Simulation summary

formula  symmetry  system  method  remark  density of states within about 0.2 eV of the Fermi energy [states/eV per atom]  ⟨vF⟩ [10⁵ m/s]  spin polarisation near the Fermi level [%]  largest atomic spin magnetic moment [μB]
orthorhombic MnVZrSc  Pmmm  strained +4.5% in shear between [100] and [010]  PW91  not the ground state  1.308  2.463  -35.44  1.859